We ran HSE06+D3(BJ) on CaICl in No. 12 and found that its polycrystalline shear modulus in the Voigt-Reuss-Hill approximation is 7.36 GPa, its aggregate Young's modulus Y (VRH) is 19.47 GPa, its largest normal-mode wavenumber at the simulation cell's Brillouin-zone center is 268.9 1/cm, its CaI2–CaCl2 mixing energy (R-3m endmembers as reference) is 10.32 meV atom⁻¹ and its Poisson's ratio (Hill) is 0.322.
When VPtGa in No. 216 is calculated with PET-OMAD-S (machine-learned potential), the polycrystalline shear modulus in the Voigt-Reuss-Hill approximation is 52.98 GPa, the aggregate Young's modulus Y (VRH) is 143.8 GPa, the elastic stiffness coefficient c11 is 214.0 GPa, the elastic stiffness coefficient c12 is 144.7 GPa, the elastic stiffness coefficient c44 is 70.40 GPa and the Poisson's ratio (Hill) is 0.357.
When RbKAuP in No. 11 is calculated with PET-OMAD-S (machine-learned potential), the polycrystalline shear modulus in the Voigt-Reuss-Hill approximation is 9.21 GPa, the aggregate Young's modulus Y (VRH) is 24.09 GPa, the Poisson's ratio (Hill) is 0.308, the longitudinal acoustic velocity (polycrystalline average) is 2.550 km s⁻¹, the transverse sound velocity v_t of the polycrystalline aggregate is 1.344 km s⁻¹ and the Debye temperature from elastic constants is 146.1 K.
We ran DFT (PBEsol) on NaBiSSe in No. 160 and found that its polycrystalline shear modulus in the Voigt-Reuss-Hill approximation is 23.96 GPa, its aggregate Young's modulus Y (VRH) is 60.05 GPa, its elastic stiffness coefficient c11 is 84.47 GPa, its elastic stiffness coefficient c12 is 25.41 GPa and its elastic stiffness coefficient c13 is 24.58 GPa.
We ran rVV10 on TiAs2O6F2 in No. 147 and found that its polycrystalline shear modulus in the Voigt-Reuss-Hill approximation is 21.57 GPa, its aggregate Young's modulus Y (VRH) is 52.01 GPa, its elastic stiffness coefficient c11 is 83.96 GPa, its elastic stiffness coefficient c12 is 1.94 GPa and its elastic stiffness coefficient c13 is 18.42 GPa.
We ran PET-OMAD-S (machine-learned potential) on PbSi5C6 in No. 25 and found that its polycrystalline shear modulus in the Voigt-Reuss-Hill approximation is 138.5 GPa, its aggregate Young's modulus Y (VRH) is 335.1 GPa, its Poisson's ratio (Hill) is 0.209, its longitudinal acoustic velocity (polycrystalline average) is 8.599 km s⁻¹, its transverse sound velocity v_t of the polycrystalline aggregate is 5.213 km s⁻¹ and its Debye temperature from elastic constants is 762.3 K.
When Cd2HgAsI3 in Pm is calculated with PET-OMAD-S (machine-learned potential), the polycrystalline shear modulus in the Voigt-Reuss-Hill approximation is 6.43 GPa, the aggregate Young's modulus Y (VRH) is 16.85 GPa, the Poisson's ratio (Hill) is 0.311, the longitudinal acoustic velocity (polycrystalline average) is 2.044 km s⁻¹, the transverse sound velocity v_t of the polycrystalline aggregate is 1.071 km s⁻¹ and the Debye temperature from elastic constants is 106.7 K.
When LaPdCuGa in No. 160 is calculated with MACE-MPA-0 (machine-learned potential), the polycrystalline shear modulus in the Voigt-Reuss-Hill approximation is 26.05 GPa, the aggregate Young's modulus Y (VRH) is 69.13 GPa, the elastic stiffness coefficient c11 is 116.6 GPa, the elastic stiffness coefficient c12 is 51.27 GPa, the elastic stiffness coefficient c13 is 45.60 GPa and the elastic stiffness coefficient c33 is 88.00 GPa.
We ran DFT (PBEsol) on GaAl2PBi2 in No. 44 and found that its polycrystalline shear modulus in the Voigt-Reuss-Hill approximation is 27.82 GPa, its aggregate Young's modulus Y (VRH) is 70.82 GPa, its Poisson's ratio (Hill) is 0.273, its longitudinal acoustic velocity (polycrystalline average) is 3.929 km s⁻¹, its transverse sound velocity v_t of the polycrystalline aggregate is 2.196 km s⁻¹ and its Debye temperature from elastic constants is 241.2 K.
When Rh4SiP in No. 166 is calculated with PET-OMat-S (machine-learned potential), the polycrystalline shear modulus in the Voigt-Reuss-Hill approximation is 68.94 GPa, the aggregate Young's modulus Y (VRH) is 187.1 GPa, the elastic stiffness coefficient c11 is 306.2 GPa, the elastic stiffness coefficient c12 is 154.9 GPa, the elastic stiffness coefficient c13 is 193.5 GPa and the elastic stiffness coefficient c33 is 269.2 GPa.
When Sr2AuP in No. 160 is calculated with PET-OMAD-S (machine-learned potential), the polycrystalline shear modulus in the Voigt-Reuss-Hill approximation is 16.13 GPa, the aggregate Young's modulus Y (VRH) is 42.11 GPa, the elastic stiffness coefficient c11 is 55.03 GPa, the elastic stiffness coefficient c12 is 27.77 GPa, the elastic stiffness coefficient c13 is 24.31 GPa and the elastic stiffness coefficient c33 is 61.12 GPa.
We ran DFT (PBEsol) on Ca2PdSe in No. 166 and found that its polycrystalline shear modulus in the Voigt-Reuss-Hill approximation is 24.71 GPa, its aggregate Young's modulus Y (VRH) is 63.50 GPa, its elastic stiffness coefficient c11 is 78.95 GPa, its elastic stiffness coefficient c12 is 28.16 GPa and its elastic stiffness coefficient c13 is 37.30 GPa.